compound	system	functional	remark	result
amorphous MoO3, OH coverage 4.1 nm⁻² (native MoOx model)	reaction MoCl5 → MoCl4* + Cl* at a full inhibitor layer of acetic acid (bound by AcOH + OH* → C2H3O2* + H2O; 4.1 per nm²), supercell area of 1.46 nm²	HSE06-D3(BJ)//r2SCAN+rVV10	not checked against measurements; a product has no bond to the surface, and might desorb; a structure isn't fully relaxed; its electronic state is in doubt; may be too low, as electrons probably enter the slab's coarsely sampled conduction band; one patch of a glass that a learned potential made; the reference layer relaxed to a lower form	ΔEr for forming the adsorbed products from the non-interacting reactants -1.37 eV
bare (100) face of TiN	reaction C4H7O2* → C3H7* + CO2 at a full inhibitor layer of butanoic acid (bound by nPrCOOH → C4H7O2* + ½ H2; 5.6 per nm²), supercell area of 1.78 nm²	optB88-vdW//r2SCAN+rVV10	r2SCAN+rVV10 missed its lab check on layers' densities and losses	reaction energy to the adsorbed products 2.38 eV; ΔE_rxn to the separated products 2.76 eV; desorption energy of the gaseous by-product 0.38 eV
bare amorphous HfO2	reaction Hf(NMe2)4 → Hf(NMe2)3* + NMe2* (Hf(NMe2)4 = tetrakis(dimethylamido)hafnium) at a full inhibitor layer of butanethiol (bound by BuSH → C4H9S* + H*; 0.8 per nm²), 1.19 nm² cell	ωB97M-V//r2SCAN+rVV10	not checked against measurements; one patch of a glass that a learned potential made	ΔEr for forming the adsorbed products from the non-interacting reactants -2.62 eV
clean W(110)	reaction WOCl4 → WOCl3* + Cl* at a full inhibitor layer of (dimethylamino)trimethylsilane (bound by SiMe3(NMe2) → SiC5H14N* + ½ H2; 2.0 per nm²), less one molecule per cell,, supercell area of 1.48 nm²	optB88-vdW//r2SCAN+rVV10	not checked against measurements	ΔEr for forming the adsorbed products from the non-interacting reactants -6.12 eV
clean Ru(0001)	reaction Ru(tmm)(CO)3 → Ru(tmm)(CO)2* + CO* (Ru(tmm)(CO)3 = tricarbonyl(trimethylenemethane)ruthenium) at a full inhibitor layer of diethyl disulfide (bound by Et2S2 → 2 C2H5S*; 2.5 per nm²), less one molecule per cell,, supercell area of 1.57 nm²	rev-vdW-DF2//r2SCAN+rVV10	not checked against measurements; the inhibitors move aside, over an unknown barrier	ΔEr for forming the adsorbed products from the non-interacting reactants -3.13 eV
amorphous SiO2 surface with 4.1 F atoms per nm²	reaction F* + Hf(NEtMe)4 → NEtMe* + HfF(NEtMe)3 (Hf(NEtMe)4 = tetrakis(ethylmethylamido)hafnium), supercell area of 1.45 nm²	rev-vdW-DF2//r2SCAN+rVV10	not checked against measurements; one patch of a glass that a learned potential made; the slab has a lower form	ΔEr for forming the adsorbed products from the non-interacting reactants -1.00 eV; ΔE_rxn (separated reactants → separated products) -0.68 eV; desorption energy of the gaseous by-product 0.32 eV
clean Cu(111)	reaction HfCp(NMe2)3 → Hf(C5H5)(NMe2)2* + NMe2* (HfCp(NMe2)3 = (cyclopentadienyl)tris(dimethylamido)hafnium) at a full inhibitor layer of (dimethylamino)dimethyl(octyl)silane (bound by SiMe2(nOct)(NMe2) → SiC12H28N* + ½ H2; 1.3 per nm²), supercell area of 1.48 nm²	r2SCAN+rVV10	not checked against measurements	ΔEr for forming the adsorbed products from the non-interacting reactants 1.60 eV
0.50 ML O/Mo(110) in the (2×1) phase (3-fold hollow sites)	reaction C4H9S* → C4H9* + S* at a full inhibitor layer of butanethiol (bound by BuSH → C4H9S* + ½ H2; 5.0 per nm²), supercell area of 1.82 nm²	rev-vdW-DF2//r2SCAN+rVV10	r2SCAN+rVV10 missed its lab check on layers' densities and losses; the products may lie far above their lowest places	reaction energy to the adsorbed products 0.38 eV
2×1 reconstruction of the Si0.5Ge0.5 (100) surface terminated with one hydrogen per dimerized atom	reaction MoCl5 → MoCl4* + Cl* (opening one of the surface's Si-Ge bonds), supercell area of 1.22 nm²	optB88-vdW//r2SCAN+rVV10	not checked against measurements; one random arrangement of the alloy; other bonds change too	energy change from isolated reactants to adsorbed products, surface annealed -1.15 eV
amorphous Al2O3 with 7.2 OH per nm²	reaction C8H11O2Si* + H2 → C8H12O2Si + H* at a full inhibitor layer of trimethoxy(phenyl)silane (bound by SiPh(OMe)3 + H* → SiC8H11O2* + CH4O; 1.8 per nm²), 1.11 nm² cell	ωB97M-V//r2SCAN+rVV10	r2SCAN+rVV10 missed its lab check on layers' densities and losses; one patch of a glass that a learned potential made; the slab has a lower form	ΔE_rxn (separated reactants → separated products) 2.44 eV
bare (110) face of NiAl	reaction Ru(tmm)(CO)3 → Ru(CO)3* + tmm* (Ru(tmm)(CO)3 = tricarbonyl(trimethylenemethane)ruthenium), supercell area of 0.92 nm²	r2SCAN+rVV10	not checked against measurements	energy change from isolated reactants to adsorbed products, surface annealed -1.88 eV
4H-SiC(0001), with one H on each top Si atom	reaction Si-H* + Ru(tmm)(CO)3 → Si-Ru(CO)3(tmm·H)* (Ru(tmm)(CO)3 = tricarbonyl(trimethylenemethane)ruthenium), 0.98 nm² cell	optB88-vdW//r2SCAN+rVV10	not checked against measurements; on the hexagonally stacked one of this polytype's two terraces	ΔEr for forming the adsorbed products from the non-interacting reactants -0.11 eV
amorphous Si3N4 with 4.3 NH2 and 4.3 NH per nm²	reaction [C2H5S2]* + Ru(tmm)(CO)3 → [C2H5S2]Ru(tmm)(CO)2* + CO (Ru(tmm)(CO)3 = tricarbonyl(trimethylenemethane)ruthenium) at a full inhibitor layer of 1,2-ethanedithiol (bound by ethanedithiol + NH2* → C2H5S2* + NH3; 3.4 per nm²), less one molecule per cell,, 1.16 nm² cell	optB88-vdW//r2SCAN+rVV10	not checked against measurements; its edge-sharing tetrahedra may be unusually reactive; one patch of a glass that a learned potential made; the reference layer relaxed to a lower form; the slab has a lower form	ΔEr for forming the adsorbed products from the non-interacting reactants 0.16 eV; ΔE_rxn (separated reactants → separated products) 0.34 eV